Calculated properties

FeRuCo3Ni3 [P-4m2], 1/1 SL by r²SCAN+rVV10 (remark: doubtful: it includes the strain energy of another functional's geometry) => formation energy 0.0 eV/atom
Ti2GaC MAX phase [P6_3/mmc] by SCAN => density of states within about 0.4 eV of the Fermi level 0.340 states/eV per atom
CdZn3SeSTe2 [P3m1], 1/1 SL by Stillinger-Weber (force field) => volume 26 Å³/atom
LaYRh2As2 [Pmm2], 2/2 SL by LAK (remark: doubtful: it includes the strain energy of another functional's geometry) => formation energy -1.2 eV/atom
platinum dioxide, two-dimensional structure by DFT-LDA => calculated band gap 1.7 eV
ScSbSeTe2, sheet, two layers, parallel, Te over Se by PBE+D3(BJ) (remark: doubtful) => work function 5.6 eV
HgZnSTe [P3m1] by PBE0 => calculated band gap 1.1 eV
W2CrMoN4 [P-3m1], 1/1 SL by DFT (PBEsol) (remark: doubtful) => formation energy -0.6 eV/atom
Cd3ZnS2Te2 [Pm] by PET-MAD-S 1.6 (machine-learned potential) => volume 28 Å³/atom
Li2CuHgSb2 [P3m1], 1/1 SL by PW91 => density of states within about 0.4 eV of the Fermi level 0.281 states/eV per atom
CdSiSeTe2, two-dimensional structure by rSCAN (remark: doubtful) => work function 4.7 eV
TaNb3As2P2 [Pmm2] by DFT (PBE) => density of states within about 0.4 eV of the Fermi level 0.242 states/eV per atom